Simulation summary

- Zr3RhC [Cmcm]: r²SCAN (remark: metallic, and in good metals electrons carry most of the heat) bulk-to-shear modulus ratio 2.71, longitudinal acoustic velocity 5.62 km/s, transverse wave speed cT 2.79 km/s, mean sound velocity vm 3.13 km/s, Debye temperature 360 K, minimal lattice thermal conductivity (k_min) 0.93 W/mK
- PbYInBr6 (lead yttrium indium bromide) [P-31c]: r2SCAN+rVV10 shifted to the HSE06 gap no(589 nm) 2.16, index of refraction for c-polarized light (589 nm) 2.11
- La3Ir3Si7 (lanthanum iridium silicide) [Amm2]: r²SCAN first-neighbor distance r(Ir–Si) 2.32 Å, first-neighbor distance r(La–Si) 3.17 Å
- half-Heusler TiNiPb: r²SCAN 6p orbital population per Pb atom (occupied states) 3.2, occupied Pb 6p band center relative to the valence band maximum -2.74 eV